Simulation summary

## isolated neutral S–Sc diatomic system, lowest-energy electronic solution found, head-on encounter, energy as ECM
scalar-relativistic CCSD(T) results
remark: not checked against measurements; less sure, as one determinant describes the pair poorly
distance of closest approach (at 10 eV): 1.435 Å

## an isolated pair of neutral Fe and Ge atoms, lowest electronic state found, head-on collision, by centre-of-mass energy
scalar-relativistic MP2 results
remark: not checked against measurements; less sure, as one determinant describes the pair poorly; far from CCSD(T), as second order isn't enough
distance of closest approach (at 10 eV): 1.461 Å

## an isolated pair of neutral Tc and I atoms, lowest electronic state found, head-on collision, by centre-of-mass energy
scalar-relativistic MP2 results
remark: not checked against measurements
distance of closest approach (at 1000 eV): 0.713 Å
distance of closest approach (at 3000 eV): 0.513 Å

## an isolated pair of neutral Cr and Ag atoms, lowest electronic state found, head-on collision, by centre-of-mass energy
scalar-relativistic r²SCAN results
remark: not checked against measurements
distance of closest approach (at 1000 eV): 0.603 Å
distance of closest approach (at 3000 eV): 0.4213 Å

## isolated neutral Ca–Cr diatomic system, lowest-energy electronic solution found, head-on encounter, energy as ECM
scalar-relativistic ωB97M-V results
remark: not checked against measurements
distance of closest approach (at 1000 eV): 0.4891 Å
distance of closest approach (at 3000 eV): 0.3273 Å

## isolated neutral Li–O diatomic system, lowest-energy electronic solution found, head-on encounter, energy as ECM
scalar-relativistic r²SCAN results
remark: not checked against measurements
distance of closest approach (at 1000 eV): 0.1554 Å
distance of closest approach (at 3000 eV): 0.0748 Å

## isolated neutral Tc–Os diatomic system, lowest-energy electronic solution found, head-on encounter, energy as ECM
scalar-relativistic r²SCAN results
remark: not checked against measurements; r2SCAN's free Tc atom has a configuration that isn't the lowest in CCSD(T); lacks spin-orbit coupling, which matters here
distance of closest approach (at 1 eV): 1.669 Å
distance of closest approach (at 3 eV): 1.625 Å
distance of closest approach (at 10 eV): 1.520 Å
distance of closest approach (at 30 eV): 1.369 Å
distance of closest approach (at 100 eV): 1.159 Å

## isolated neutral Ba–Os diatomic system, lowest-energy electronic solution found, head-on encounter, energy as ECM
scalar-relativistic PBE0 results
remark: not checked against measurements
distance of closest approach (at 300 eV): 1.017 Å
distance of closest approach (at 1000 eV): 0.766 Å
distance of closest approach (at 3000 eV): 0.565 Å

## an isolated pair of neutral He and Mn atoms, lowest electronic state found, head-on collision, by centre-of-mass energy
scalar-relativistic ωB97M-V results
remark: not checked against measurements
distance of closest approach (at 1 eV): 1.860 Å
distance of closest approach (at 3 eV): 1.404 Å
distance of closest approach (at 10 eV): 1.054 Å
distance of closest approach (at 30 eV): 0.795 Å
distance of closest approach (at 100 eV): 0.540 Å
distance of closest approach (at 300 eV): 0.3653 Å

## isolated neutral H–Pd diatomic system, lowest-energy electronic solution found, head-on encounter, energy as ECM
scalar-relativistic MP2 results
remark: not checked against measurements
distance of closest approach (at 1000 eV): 0.1922 Å
distance of closest approach (at 3000 eV): 0.1032 Å

## isolated neutral Ar–Nb diatomic system, lowest-energy electronic solution found, head-on encounter, energy as ECM
scalar-relativistic PBE0 results
remark: not checked against measurements
distance of closest approach (at 1 eV): 2.166 Å
distance of closest approach (at 3 eV): 1.939 Å
distance of closest approach (at 10 eV): 1.658 Å
distance of closest approach (at 30 eV): 1.370 Å
distance of closest approach (at 100 eV): 1.060 Å
distance of closest approach (at 300 eV): 0.807 Å

## an isolated pair of neutral Rh and W atoms, lowest electronic state found, head-on collision, by centre-of-mass energy
scalar-relativistic MP2 results
remark: not checked against measurements; lacks spin-orbit coupling, which matters here
distance of closest approach (at 30 eV): 1.362 Å
distance of closest approach (at 100 eV): 1.154 Å

## isolated neutral Mo–Ru diatomic system, lowest-energy electronic solution found, head-on encounter, energy as ECM
scalar-relativistic PBE0 results
remark: not checked against measurements
distance of closest approach (at 1000 eV): 0.679 Å
distance of closest approach (at 3000 eV): 0.4811 Å

## an isolated pair of neutral He and Au atoms, lowest electronic state found, head-on collision, by centre-of-mass energy
scalar-relativistic r²SCAN results
remark: not checked against measurements
distance of closest approach (at 1000 eV): 0.3054 Å
distance of closest approach (at 3000 eV): 0.1864 Å

## isolated neutral Cl–Ba diatomic system, lowest-energy electronic solution found, head-on encounter, energy as ECM
scalar-relativistic CCSD(T) results
remark: not checked against measurements
distance of closest approach (at 1000 eV): 0.593 Å
distance of closest approach (at 3000 eV): 0.4019 Å

## an isolated pair of neutral Mg and Ga atoms, lowest electronic state found, head-on collision, by centre-of-mass energy
scalar-relativistic r²SCAN results
remark: not checked against measurements
distance of closest approach (at 1000 eV): 0.4508 Å
distance of closest approach (at 3000 eV): 0.2982 Å